ωB97M-V with measured sublimation enthalpies gives the reaction Ni(acac)2(g) + 2 BH3(g) → Ni(s) + 2 BH2OC(CH3)(CHC(CH3)(O))(g) + H2(g) (acac: acetylacetonate) (remark: this method missed its lab check) a Δ<sub>r</sub>H(298 K) of -4.08 eV.

ωB97M-V with measured sublimation enthalpies gives the reaction W(CO)6(g) + 6 CH3OH(g) → W(s) + 12 HCHO(g) (remark: this method missed its lab check) a Δ<sub>r</sub>H(298 K) of 8.13 eV.

CCSD(T) with measured sublimation enthalpies predicts that the reaction RhCp(CO)2(g) + 1/2 CH3OH(g) → Rh(s) + CpH(g) + 1/2 HCHO(g) + 2 CO(g) has a Δ<sub>r</sub>H(298 K) of 1.21 eV.

ωB97M(2) with measured sublimation enthalpies and rev-vdW-DF2's formation energy of the solid gives the reaction 5 Ti(CH3)Cl3(g) + 21/2 SiH3CH3(g) → Ti5Si3(s) + 15/2 SiH2Cl2(g) + 1/2 H2(g) + 31/2 CH4(g) (remark: the same calculation in ωB97M-V missed its lab check) a Δ<sub>r</sub>H(298 K) of -8.58 eV.